{"formula": "orthorhombic CaFeScO4", "sg": "Pmc21, #26", "xc": "r2SCAN+U", "theoretical density [g/cm³]": 4.34, "energy above the convex hull of competing phases [meV atom⁻¹]": 14}
{"formula": "monoclinic GaHfSbO6", "sg": "P21/c, #14", "xc": "r2SCAN+rVV10", "theoretical density [g/cm³]": 8.01, "energy above the convex hull of competing phases [meV atom⁻¹]": 47, "E_coh [eV atom⁻¹]": 5.78}